Simulation summary

trigonal YAl$_{2}$Si$_{2}$ (P$\bar{3}$m1) by r2SCAN => formation energy -0.41 eV/atom
tetragonal K$_{2}$InAlSe$_{4}$ (I$\bar{4}$2m) by r2SCAN+rVV10 => formation energy -1.21 eV/atom
triclinic LiGeSeS (P$\bar{1}$) by r2SCAN+D4 => formation energy -0.78 eV/atom
alpha-Al$_{2}$O$_{3}$ (R$\bar{3}$c) by PBE0 => formation energy -3.17 eV/atom [observed: formation enthalpy = -1675.7 kJ/mol (α)]
BaCoGeO (P4/nmm) by r2SCAN+rVV10 => formation energy -1.39 eV/atom
orthorhombic Na$_{2}$BaCu$_{4}$O$_{8}$ (Immm) by r2SCAN => formation energy -1.26 eV/atom
tetragonal SrLaAlO$_{4}$ (P4$_{2}$/nmc) by r2SCAN => formation energy -3.45 eV/atom
tetragonal V$_{4}$Tc (I4/m) by r2SCAN => formation energy -0.25 eV/atom
delafossite AgRhO$_{2}$ by r2SCAN => formation energy -0.72 eV/atom
WPtAg (P4/nmm), no spin by r2SCAN => formation energy -0.12 eV/atom
orthorhombic Al$_{7}$As$_{3}$S$_{6}$ (F222) by r2SCAN+rVV10 => formation energy -0.95 eV/atom
InRh12Sb10Se13 (P3) by r2SCAN+rVV10 => formation energy -0.61 eV/atom
Cr3Si5B (C2) by r2SCAN => formation energy -0.13 eV/atom
cubic ZrCu$_{2}$Zn (Fm$\bar{3}$m) by r2SCAN => formation energy -0.25 eV/atom
Zr3TlC2S2 (R-3m) by r2SCAN => formation energy -1.20 eV/atom
hexagonal KWO$_{3}$ (P6$_{3}$/mmc) by r2SCAN => formation energy -2.27 eV/atom
monoclinic Lu$_{16}$Zr$_{15}$HO$_{52}$(BO$_{3}$) (Pm) by r2SCAN => formation energy -3.58 eV/atom
orthorhombic La$_{2}$HfO$_{5}$ (Pnma) by r2SCAN => formation energy -3.77 eV/atom
triclinic TaTe$_{2}$ (P$\bar{1}$) by r2SCAN+D4 => formation energy -0.42 eV/atom
trigonal Hf$_{2}$Zr$_{2}$Hg$_{2}$C$_{3}$ (P$\bar{3}$m1) by r2SCAN => formation energy -0.83 eV/atom
tetragonal KLa$_{2}$GaSe$_{5}$ (I4/mcm) by HSE06 => formation energy -1.69 eV/atom
trigonal Sc$_{2}$MoO$_{6}$ (P321) by r2SCAN => formation energy -3.07 eV/atom
tetragonal CdAl$_{2}$GeAs$_{4}$ (P$\bar{4}$2m) by r2SCAN => formation energy -0.34 eV/atom
Mg2HfTi2CN4 (Immm) by r2SCAN => formation energy -1.41 eV/atom
Nb2Mn2FeSi (Cmcm) by r2SCAN => formation energy -0.34 eV/atom
cubic HfFe (Fd$\bar{3}$m) by r2SCAN => formation energy -0.16 eV/atom
orthorhombic CaAg$_{2}$Sn$_{2}$Cl$_{8}$ (Pnn2) by r2SCAN+rVV10 => formation energy -1.36 eV/atom
AlPS4 (I-4) by HSE06+D3 => formation energy -0.66 eV/atom
TiTe2 (P63mc) by r2SCAN+rVV10 => formation energy -0.82 eV/atom [observed: TiTe2 (P-3m1): formation enthalpy = -50.9 kcal/mol]
rhombohedral Ti$_{2}$O$_{2}$N (R$\bar{3}$m) by r2SCAN => formation energy -2.63 eV/atom
tetragonal Lu$_{2}$Si$_{2}$O$_{7}$ (P4$_{3}$2$_{1}$2) by r2SCAN => formation energy -3.48 eV/atom
monoclinic Rb$_{2}$Zn$_{2}$O$_{3}$ (C2/m) by HSE06 => formation energy -1.35 eV/atom